Calculated properties

- gaseous LaCl2(NCO), name: dichloro(isocyanato)lanthanum: ωB97X-D3(BJ) zero-point energy 0.396 eV, lowest harmonic wavenumber 16 cm-1, highest harmonic wavenumber 2306 cm-1
- gas-phase protolysis RuCp2 + N2H4 → Ru(NH2NH)Cp + CpH: transition-state theory with Eckart tunneling on r²SCAN-D4//ωB97X-D3(BJ) (remark: the same calculation in ωB97M-V missed its lab check on rates; part of the path wasn't followed, so the barrier may be higher) log10 of the rate constant in cm³ molecule⁻¹ s⁻¹ (100 °C, high-pressure limit) -37.3, log10 of the rate constant in cm³ molecule⁻¹ s⁻¹ (200 °C, high-pressure limit) -31.6, log10 of the rate constant in cm³ molecule⁻¹ s⁻¹ (300 °C, high-pressure limit) -28.4, log10 of the rate constant in cm³ molecule⁻¹ s⁻¹ (400 °C, high-pressure limit) -26.2
- SnS-structured monolayer GeS, at -1% biaxial strain, in a form with the cell's two metals shifted opposite ways, on the polar form's lattice: r²SCAN+rVV10 (remark: not checked against measurements; the gap closes away from the polar form, so it's sensitive to the k-mesh) energy relative to the polar form 253.24 meV per 4-atom cell
- H-terminated Ge(001)-(2×1) except at the reaction site, reaction Ge2H6(g) → GeH3* + GeH3* (dissociative adsorption; GeH3 goes to the Ge atom and GeH3 to the Si atom) at the two atoms of one dimer (bare Ge and bare Si), 2.56 nm² cell: r²SCAN+rVV10 Ge-Ge distance at the transition state (a bond that the reaction forms) 2.79 Å, Ge-Si distance at the transition state (a bond that the reaction forms) 2.93 Å, Ge-Ge distance at the transition state (a bond that the reaction breaks) 2.63 Å, lower bound on the transition state's imaginary frequency 218 cm-1
- O vacancy with added 2 H near the interface of HfO2 on Si(001), 0.3 Å into the amorphous HfO2 from interface 1, the upper (001) face of Si against HfO2: HISS (remark: one site in one model; one charge is only metastable; the same calculation in HSE06 missed its lab check) transition level above valence band of Si (+1/0) -0.61 eV
- GaF3(01-12), fivefold site, reaction Ga(OCH3)* + F* + CH3OH(g) → Ga(OCH3)2* + HF(g) at a top Ga atom (originally bonded to 5 F), 2.01 nm² cell: r²SCAN+rVV10 (remark: not checked against measurements; a state may be metastable) reaction energy of the ligand's uptake 0.24 eV
- reaction Ru(chd)* → Ru* + chd* on Ru(0001), chd: 1,3-cyclohexadiene: harmonic transition-state theory on r²SCAN+rVV10//rev-vdW-DF2 (remark: the same calculation in rev-vdW-DF2 missed its lab check on barriers) log10 of the forward rate constant in s⁻¹ (200 °C) 8.2, log10 of the forward rate constant in s⁻¹ (300 °C) 8.9, log10 of the forward rate constant in s⁻¹ (400 °C) 9.4, log10 of the backward rate constant in s⁻¹ (300 °C, per site at unit coverages) 7.0
- reaction Ti(N(CH3)2)2Cl2(g) + 3/2 Si2H6(g) → TiSi2(s) + 2 CH3NCH2(g) + SiCl2(g) + 11/2 H2(g): rev-vdW-DF2 (remark: this method missed its lab check, putting depositions too far uphill) electronic reaction energy 3.73 eV, reaction free energy with each gas at 1 bar (200 °C) -0.24 eV, reaction free energy with each gas at 1 bar (300 °C) -0.95 eV, reaction free energy with each gas at 1 bar (400 °C) -1.67 eV
- free pair of neutral krypton and zirconium atoms, lowest electronic state found, spin-unrestricted: scalar-relativistic CCSD(T) (remark: unlike r2SCAN's) net number of unpaired spins (1.3 Å apart) 2, net number of unpaired spins (1.4 Å apart) 2, net number of unpaired spins (1.5 Å apart) 2, net number of unpaired spins (1.6 Å apart) 2, net number of unpaired spins (2.2 Å apart) 2, net number of unpaired spins (2.4 Å apart) 2
- hydroxylated monoclinic HfO2(001), with 7.6 bridging OH per nm², N atom (in C6H16HfN2; bonded to 2 C and Hf, and to Hf of the surface) of the adsorbed product of the step O-H* + O-Hf(NEtMe)3* → (O)2Hf(NEtMe)2* + HNEtMe (earlier: Hf(NEtMe)4 binds at O-H and loses NEtMe as HNEtMe), coverage 0.95 per nm²: HSE06 ΔSCF on r²SCAN+rVV10 geometries (remark: not checked against measurements; the product may have lower forms) core-level N 1s binding-energy shift (relative to N bonded to 2 C and Hf in gaseous Hf(NEtMe)4) 0.14 eV
- an α-In2Se3-type monolayer of Ga2Se3, uniform polarization reversal at fixed lattice, starting with the fourfold metal below and sixfold above, s is the path length over all atoms: r²SCAN+rVV10 (remark: not checked against measurements) electrostatic potential step at s = 0.29 Å (vacuum above minus below) -1.26 V, electrostatic potential step at s = 0.68 Å (vacuum above minus below) -1.09 V, electrostatic potential step at s = 1.07 Å (vacuum above minus below) -0.83 V, electrostatic potential step at s = 1.43 Å (vacuum above minus below) -0.57 V, electrostatic potential step at s = 1.65 Å (vacuum above minus below) -0.41 V, electrostatic potential step at s = 1.98 Å (vacuum above minus below) -0.22 V
- hydroxylated monoclinic ZrO2 (-111) surface with a bridging OH density of 4.5 nm⁻², reaction BuPO3H2 → O2P(OH)Bu* + H* (by O-H scission; BuPO3H2 = butylphosphonic acid), 1.33 nm² cell, gas at 10 Pa: transition-state theory on rev-vdW-DF2//r²SCAN+rVV10 (remark: this method missed its lab check on sticking probabilities; a lower path may exist; includes a rearrangement of the surface; the product can fall back, so it assumes a further step that takes 1 s; the product is barely a minimum) log10 of the net rate per site in s⁻¹, ignoring competing reactions (150 °C) -0.1, log10 of the net rate per site in s⁻¹, ignoring competing reactions (250 °C) -0.1, log10 of the net rate per site in s⁻¹, ignoring competing reactions (350 °C) -0.1, log10 of the net rate per site in s⁻¹, ignoring competing reactions (450 °C) -0.9
- a-Al2O3 slab with 7.2 surface OH per nm², HfCl4 adsorbed on a full inhibitor layer of aniline (bound by aniline + OH* → C6H6N* + H2O; 4.5 per nm²), 1.11 nm² cell, gas at 10 Pa: transition-state theory on HSE06-D3(BJ)//r²SCAN+rVV10 (remark: not checked against measurements; one patch of a glass that a learned potential made; the slab has a lower form; with estimated vibrations) log10 of the equilibrium fractional coverage by the intact molecule, ignoring reactions (250 °C) -9.2
- fluorinated β-Ga2O3(010), with 11.6 F per nm², reaction Ga(NMe2)* + 2 F* → Ga vacancy + GaF2(NMe2)(g) at a top Ga atom (originally bonded to 3 F and 2 O), 1.37 nm² cell: HSE06-D3(BJ)//r²SCAN+rVV10 (remark: not checked against measurements; the surface is metastable, as it has a lower form) desorption energy of the etch product 5.11 eV
- O-site N dopant in a-InGaZnO4, at an O site originally bonded to Ga at 1.92 Å, Zn at 2.00 Å, Ga at 2.11 Å, In at 2.25 Å, Fermi level at the conduction band minimum, against ½N2 and ½O2: HSE06 (remark: a learned potential made the glass; not checked against measurements, and a related check on crystals missed; a single hole may be bound too weakly; one site in one model) formation energy (charge 0) 4.89 eV
- aqueous cleavage of the Si-N bond of Si(NH2)3-N(SiH3)2 (a cluster model of silicon nitride) by NH2OH (by its O), 3 further explicit waters, etchant at 1 mol/L, associative path: LC-ωPBE-D3(BJ)/SMD//B3LYP-D4 (remark: this method missed its lab check; ωB97M-V's Si-N barriers are far below those from measured etch rates) Gibbs energy barrier at 25 °C (largest rise from the reactants or any minimum reached first) 73.9 kJ/mol, log10 of the Eyring rate per bond in s⁻¹ (25 °C, 1 mol/L of etchant) -0.2